Simulation summary

reaction Ru(CH3)Cp(CO)2* → RuCp(CO)2* + CH3* on Ru(0001) precovered with 10.1 O per nm², supercell area of 1.59 nm²; r2SCAN+rVV10//rev-vdW-DF2 (remark: the same calculation in rev-vdW-DF2 missed its lab check on clean surfaces' barriers; it binds differently on the clean surface); ΔΔE_TS (covered − clean, each vs. gas phase): 2.58 eV
the reaction CH3CH2OH* → CH2CH2OH* + H* on Mo(110) precovered with 1.1 PhMe per nm², 1.75 nm² cell; r2SCAN+rVV10//rev-vdW-DF2 (remark: the same calculation in rev-vdW-DF2 missed its lab check on clean surfaces' barriers; the clean surface's cell may differ in width); ΔΔE_TS (covered − clean, each vs. gas phase): 0.23 eV
the reaction Ir(CH2CHCH2)(CO)3* → Ir(CH2CHCH)(CO)3* + H* on Ir(211) precovered with 5.5 H per nm², 1.82 nm² cell; r2SCAN+rVV10//rev-vdW-DF2 (remark: the same calculation in rev-vdW-DF2 missed its lab check on clean surfaces' barriers; it binds differently on the clean surface); ΔΔE_TS (covered − clean, each vs. gas phase): 0.70 eV
the reaction SiH3Cl* → SiH3* + Cl* on Si-terminated MnP-type RhSi(011) (axes b < a < c) precovered with 8.8 Cl per nm², 1.58 nm² cell; rev-vdW-DF2 (remark: this method missed its lab check on clean surfaces' barriers; it binds differently on the clean surface; the clean surface's value is doubtful); ΔΔE_TS (covered − clean, each vs. gas phase): 1.83 eV
the reaction Rh(MeCp)(chd)* → Rh(cyclo[C(CH2)CHCHCHCH])(chd)* + H* on Rh(111) precovered with 5.7 NH per nm², 1.57 nm² cell, chd: 1,3-cyclohexadiene; RPBE//rev-vdW-DF2 (remark: the barrier may be far too high, as the path may not begin at the reactant's lowest pose; it binds differently on the clean surface); ΔΔE_TS (covered − clean, each vs. gas phase): 1.29 eV
Co(CO)$_4$* → Co(CO)$_3$* + CO* on Cl-precovered (6.8 nm⁻²) Co/Si-terminated CoSi(100), supercell area of 1.17 nm²; r2SCAN+rVV10//rev-vdW-DF2 (remark: the same calculation in rev-vdW-DF2 missed its lab check on clean surfaces' barriers; the surface itself rearranges; the layer rearranges into a higher form than its reference, and a lower one may exist; the slab's lower magnetic state isn't used; the clean surface's value is doubtful); ΔΔE_TS (covered − clean, each vs. gas phase): 0.95 eV
Si$_2$Cl$_6$* dissociating to SiCl$_2$SiCl$_3$* + Cl* on Ni/Si-terminated NiSi(111) at 1.9 Me-amd/nm², 1.54 nm² cell, Me-amd: N,N'-dimethylacetamidinate; r2SCAN+rVV10//rev-vdW-DF2 (remark: the same calculation in rev-vdW-DF2 missed its lab check on clean surfaces' barriers; the search may have missed a lower arrangement of the layer; the clean surface's cell may differ in width); ΔΔE_TS (covered − clean, each vs. gas phase): 0.06 eV
Si$_3$H$_8$* dissociation into SiH$_3$SiHSiH$_3$* and H* on Si-terminated Mo$_3$Si(110) with 8.9 preadsorbed Cl atoms per nm², supercell area of 1.35 nm²; RPBE//rev-vdW-DF2 (remark: the saddle has no imaginary mode on a rigid slab; the layer rearranges into a higher form than its reference, and a lower one may exist; the barrier may be too low, as DFT didn't follow the whole path; the saddle is mainly another motion than the bond's breaking; it binds differently on the clean surface); ΔΔE_TS (covered − clean, each vs. gas phase): 4.34 eV
the reaction Si3H8* → SiH3SiH2* + SiH3* on Si-terminated NbSi2(10-12) precovered with 13.7 Si per nm², 1.53 nm² cell; rev-vdW-DF2 (remark: this method missed its lab check on clean surfaces' barriers; the layer has a lower arrangement that the search missed; it binds differently on the clean surface; the clean surface's value is doubtful); ΔΔE_TS (covered − clean, each vs. gas phase): 1.79 eV
surface reaction Al(CH$_3$)$_2$Cl* → Al(CH$_3$)$_2$* + Cl* on aluminum-terminated Al$_3$Ti(110) precovered with 3.6 CH$_3$CH(CH$_3$)O/nm², supercell area of 1.4 nm²; RPBE//rev-vdW-DF2 (remark: the saddle has no imaginary mode on a rigid slab; the layer rearranges into a higher form than its reference, and a lower one may exist; it binds differently on the clean surface; the clean surface's value is doubtful); ΔΔE_TS (covered − clean, each vs. gas phase): 1.62 eV
reaction H2* → 2 H* on Al/Rh-terminated RhAl(110) precovered with 15.8 Al per nm², supercell area of 1.01 nm²; rev-vdW-DF2 (remark: this method missed its lab check on clean surfaces' barriers; the surface itself rearranges; it binds differently on the clean surface); ΔΔE_TS (covered − clean, each vs. gas phase): 1.34 eV
the reaction TiCpCl3* → TiCl3* + (Cp)* on Si-terminated C54-TiSi2(111) precovered with 3.3 (Cp) per nm², 1.82 nm² cell; r2SCAN+rVV10//rev-vdW-DF2 (remark: the same calculation in rev-vdW-DF2 missed its lab check on clean surfaces' barriers; only an estimate, as no saddle converged; the clean surface's cell may differ in width); ΔΔE_TS (covered − clean, each vs. gas phase): 1.59 eV